DFT results

[r²SCAN] strontium aluminum niobate (Sr2AlNbO6) (No. 225): ω_max(Γ) without LO-TO splitting = 849 cm⁻¹, phonon frequency ω of the strongest Raman-active mode with 120 < ω < 400 cm⁻¹ = 142 cm⁻¹, Raman efficiency of the most intense line between 120 and 400 cm⁻¹ = 66.6 10⁻⁹ per cm and steradian, differential Raman cross-section per unit volume summed over all non-LO lines between 120 and 400 cm⁻¹ = 66.6 10⁻⁹ per cm and steradian, peak area of the strongest Raman mode in the 120–400 cm⁻¹ region normalized to the area of the entire spectrum = 12 %